According to PBEsol, hexagonal lithium phosphide [P63/mmc] (remark: doubtful) has a minimum first-shell distance around P of 2.425 Å.
According to WC+SOC, rock-salt CaSe [Fm-3m] (at 1.5 GPa) has an effective mass of electrons of 0.36 mₑ.